DFT-r2SCAN run on Cu2ZnGa (space group Fm-3m) finished: density = 8.55 g/cm³, energy above competing phases = 39 meV/atom, cohesive energy = 3.11 eV/atom, states at Fermi level = 0.18 per eV per atom
DFT-PBEsol run on La4Te3 (space group Cmmm) finished: phonon-limited resistivity at 300 K along the best direction, with spin-orbit coupling = 51.21 μΩ cm, ratio of the highest to the lowest resistivity by direction, with spin-orbit coupling = 1.82, phonon-limited resistivity at 77 K by Ziman's formula, with spin-orbit coupling = 14.08 μΩ cm, rise of the phonon-limited resistivity with temperature at 300 K, with spin-orbit coupling = 0.343 % per K, Drude lifetime of the electrons at 300 K, with spin-orbit coupling = 14.4 fs, plasma energy in PBEsol, with spin-orbit coupling = 2.26 eV
phonons alone in r2SCAN, at 300 K run on FeB-type titanium monosilicide (space group Pnma, no. 62) finished: mean free path of electrons at 300 K in r2SCAN, with any correction for spin-orbit coupling = 16.0 nm, phonon-limited resistivity at 300 K in r2SCAN, with any correction for spin-orbit coupling = 20.86 μΩ cm
DFT-r2SCAN run on TiVB3 (space group Cmcm) finished: bulk modulus = 272 GPa